| Formula | Space group | Case | Theory | Remark | Result | measured |
|---|---|---|---|---|---|---|
| Mn | Fm-3m, #225 | (110) surface, 13.5 Å thick film | PET-MAD-S 1.6 (machine-learned potential) | - | surface energy 3.23 J/m2 | - |
| Pd3In2PCl | R3m, #160 | neutral indium-on-chlorine antisite, 28-atom simulation cell, with respect to the elemental phases | PET-MAD-S 1.6 (machine-learned potential) | - | formation energy 1.29 eV | - |
| orthorhombic KO4Cl | - | (001) surface, 10.9 Å thick film | DFT-PBEsol | - | mean distance to the nearest neighbour 1.686 Å; distance between the film's outermost nuclei 10.17 Å; shortest distance between two atoms 1.446 Å | - |
| B3Al4NAs6 | Cm, #8 | boron-site silicon (site 1 of 3), site fraction 1/9 | AM05 | doubtful: it includes the strain energy of another functional's geometry | substitution energy 0.28 eV | - |
| Ba3ZrSn2O9 | P-3m1, #164 | neutral vacant barium site (site 2 of 2), supercell of 45 atoms | DFT-PBEsol | doubtful: the moment doesn't fit the electron count, so bands are partly filled on this k-mesh | net spin moment of the cell 1.864 μB; largest spin moment on one atom 0.085 μB | - |
| ordered BiSbS1.5Te1.5 | Cm, #8 | - | PBE+D3(BJ) | - | calculated widest gap near the Fermi level 0.300 eV; calculated gap between filled and empty levels 0.300 eV | - |
| TiMoN2 | P-6m2, #187 | titanium-site bismuth, site fraction 1/9 | DFT-PBE | doubtful: it includes the strain energy of another functional's geometry | substitution energy 7.18 eV | - |
| Ga5N2Sb2As | C2, #5 | - | DFT-PBEsol | - | volume 19.0 Å³/atom | - |
| NbWAl6 | Cmmm | neutral Al vacancy (site 2 of 3), 32-atom cell | DFT-PBEsol | - | density of states within about 0.4 eV of the Fermi level 0.178 states/eV per atom | - |
| A-type Sc2O3 | - | (0001) surface, 5.5 Å thick film | DFT-PBE | - | ionization potential 7.06 eV | - |
| HfO2 | Pca2_1, #29 | (010) surface, 15.2 Å thick film | rSCAN | - | ionization potential 7.45 eV | - |
| ordered SnS1.25Te0.5Se0.25 | Cm, #8 | - | DFT (LDA) | - | density of states within about 0.4 eV of the Fermi level 0.173 states/eV per atom | - |
| ordered Mg0.25Cd0.75 | Pm-3m, #221 | (111) surface, 10.3 Å thick film | DFT-PBE | - | work function 3.92 eV | - |
| ZrTe5 | Cmcm | sheet, 1 layer | r²SCAN+D3(BJ) | - | cleavage energy 0.28 J/m2 | - |
| NbWSi4 | C2/m, #12 | (100) surface, 12.1 Å thick film | rev-vdW-DF2 | - | density of states within about 0.2 eV of the Fermi level 0.503 states/eV per atom | - |
| Ga2AlP3 | P3m1 | (11-20) surface, 3.9 Å film | PET-MAD-S 1.6 (machine-learned potential) | - | surface energy 0.75 J/m2 | - |
| spinel Ni3S4 | - | neutral vacant sulfur site, supercell of 28 atoms | DFT-PBEsol | - | density of states within about 0.4 eV of the Fermi level 0.536 states/eV per atom | - |
| PbSnO2 | R3m, #160 | (11-20) surface, 3.8 Å thick film | DFT-PBEsol | doubtful: it includes the strain energy of another functional's geometry | surface energy 0.01 J/m2 | - |
| Rb2LiFeF6 | P-3m1, #164 | (11-20) surface, 6.1 Å thick film | DFT-PBE | - | magnetic moment 0.50 μB/atom | - |
| IrO2 | P42/mnm | (001) surface, 8.0 Å film | DFT-PBE | - | mean distance to the nearest neighbour 1.942 Å; distance between the film's outermost nuclei 6.398 Å; shortest distance between two atoms 1.905 Å | - |
| ordered Hf0.25Zr0.75N | P-1, #2 | neutral vacant nitrogen site (next to 2 Hf and 4 Zr), 32-atom simulation cell, with respect to the elemental phases | DFT-PBEsol | - | formation energy 3.54 eV | - |
| MgZn5O6 | P31m | (10-10) surface, 4.9 Å film | DFT-PBEsol | - | calculated smallest direct gap 1.944 eV | - |
| SnGeSSe | R3m | (11-20) surface, 6.0 Å film | DFT (LDA) | - | calculated smallest direct gap 1.171 eV | - |
| gamma-TiCu | P4/nmm | neutral Ti-on-Cu antisite, 32-atom cell, Ti-rich | PET-OMAD-S (machine-learned potential) | - | formation energy 0.72 eV | - |
| TiSnTaS6 | R3, #146 | 2D slab, 2 monolayers | rev-vdW-DF2 | - | cleavage energy 0.35 J/m2 | - |
| AlAs | - | (110) film, about 12 Å thick, with N for the outermost As | DFT-PBE | - | mean distance to the nearest neighbour 2.213 Å; height between the outermost atoms 8.703 Å; distance from a replaced site to the nearest atom of the rest of the film 1.865 Å | - |
| Pb2SnTiO6 | I4/m, #87 | (100) surface, 11.4 Å thick film | LAK | - | calculated smallest direct gap 2.536 eV | - |
| WZrS2Te2 | P-6m2, #187 | tellurium-site arsenic, site fraction 1/8 | rev-vdW-DF2 | - | density of states within about 0.4 eV of the Fermi level 0.510 states/eV per atom | - |
| PtPd3Ni2Si3 | Amm2, #38 | (010) surface, 15.8 Å thick film | DFT-PBEsol | - | surface energy 2.14 J/m2 | - |
| SnCuS2 | P4mm | sheet, 2 layers | rev-vdW-DF2 | doubtful | work function 4.41 eV | - |
| Sb2Se2Te | R-3m | sheet, 2 layers | DFT-HSE06 | - | ionization potential 5.54 eV | - |
| face-centered cubic Pt | - | (001) surface, 17.9 Å thick film | rVV10 | - | calculated band gap 0.00 eV | bulk Pt (Fm-3m): band gap 0 eV (a metal, no gap) |